CHCHCHC* on Mo(110) was studied in rev-vdW-DF2, where its shortest bond from adsorbate C to surface Mo equals 2.06 Å, its shortest bond from adsorbate H to surface Mo equals 2.09 Å, its longest C-C bond length within the adsorbate equals 1.44 Å and its longest C-H bond length within the adsorbate equals 1.14 Å.